Computed values

PBE+U gives NaLaVO4 (P4/nmm) a lattice constant a of 3.839 Å and a unit-cell edge length c of 12.65 Å.
GGA-PBEsol gives ZrO2 (P42/nmc) (+3.6% uniaxial strain along [110]) a lattice constant a of 3.637 Å, a unit-cell edge length c of 5.157 Å, a mass density of 6.006 g/cc, an avg. NN distance rNN of 2.087 Å, a minimum first-shell coordination distance d_min of Zr of 2.087 Å and a longest Zr bond length in the first coordination shell of 2.087 Å. In the lab, unstrained ZrO2 (tetragonal, P42/nmc) shows a = 5.11 Å (face-centred fluorite-type cell) and a density of 6.1 g/cm³ (theoretical density).